Ta5WV4 (space group P4/mmm) by r²SCAN -> elastic constant C33 305.5 GPa, elastic constant C44 46.73 GPa, Poisson's ratio (Hill average) 0.375, longitudinal speed of sound in a polycrystal 4.572 km/s, transverse speed of sound in a polycrystal 2.044 km/s, elastic Debye temperature 272.7 K
Fe2Ir3 (space group C2/m), spins parallel by HSEsol -> magnetic moment 1.45 μB/atom
PdPt2NiGe2 (space group P3m1), uniaxial strain ∥ [1-100]: -1.5% by LDA -> density of states within about 0.2 eV of the Fermi level 0.371 states/eV per atom
ScCuZnAl (space group F-43m) by GGA-PBEsol -> bulk modulus 107 GPa
ScInO3 (space group Pmn21) by MACE-MPA-0+D3(BJ) (machine-learned potential) -> volume 11.3 Å³/atom
RuPtCuAl (space group F-43m) by HSE (remark: doubtful) -> magnetic moment 0.49 μB/atom
ordered ZrSi1.25Ge0.75 (space group Cm) by GGA-PBEsol -> formation energy -0.72 eV/atom
FeCo2Sn (space group P4/mmm), (001) biaxial strain, ε = +0.8% by r²SCAN -> volume 13.5 Å³/atom